- clean Si(100)-p(2×2) surface with asymmetric dimers, Hf atom (in Cl2Hf; bonded to 2 Cl, and to 3 Si of the surface) of reacted HfCl4 (split into Cl2Hf (on Si) and 2 × Cl (on Si)), surface coverage 0.85 nm⁻²: HSE06 ΔSCF on r²SCAN+rVV10 geometries (remark: its lab check passed, but had no case like this; its calibration, in a metal, may not carry over; other products may be lower; less sure, as electrons probably drifted into a level that the hole pulls down; less sure for a transition metal in a compound) core-level Hf 4f7/2 binding energy (from the vacuum level of the adsorbate-free surface, calibrated to one measured line) 20.99 eV
- bare monoclinic HfO2(001), surface Hf atom (bonded to 5 O, and to 2 O of the adsorbate; 0.9 Å below the adsorbate-free surface's top heavy atom; one of 2 alike) beside reacted O3 (split into O2 (on Hf) and O (on Hf and O)), coverage 0.95 per nm²: PBEsol ΔSCF on r²SCAN+rVV10 geometries (remark: its lab check passed, but had no case like this; the surface is metastable, as it has a lower form; its calibration, in a metal, may not carry over; other products may be lower; less sure for a transition metal in a compound) core-level Hf 4f7/2 binding energy (from the vacuum level of the adsorbate-free surface, calibrated to one measured line) 21.83 eV
- dried amorphous SiO2, with strained, exposed Si and 1.4 free OH per nm², Hf atom (bonded to 4 Br, and to O of the surface) of intact adsorbed HfBr4, coverage 0.69 per nm²: PBEsol ΔSCF on r²SCAN+rVV10 geometries (remark: its lab check passed, but had no case like this; one small patch, and a learned potential made the glass; the surface is metastable, as it has a lower form; its calibration, in a metal, may not carry over; at best metastable, as a reacted form is lower; less sure for a transition metal in a compound) core-level Hf 4f7/2 binding energy (from the vacuum level of the adsorbate-free surface, calibrated to one measured line) 22.78 eV
- β-Si3N4 (0001) facet functionalized with NH2 at 6.0/nm² and NH at 6.0/nm², Hf atom (bonded to 4 F, and to N of the surface) of intact adsorbed HfF4, surface coverage 0.67 nm⁻²: PBEsol ΔSCF on r²SCAN+rVV10 geometries (remark: its lab check passed, but had no case like this; its calibration, in a metal, may not carry over; less sure, as electrons probably drifted into a level that the hole pulls down; less sure for a transition metal in a compound) core-level Hf 4f7/2 binding energy (from the vacuum level of the adsorbate-free surface, calibrated to one measured line) 21.21 eV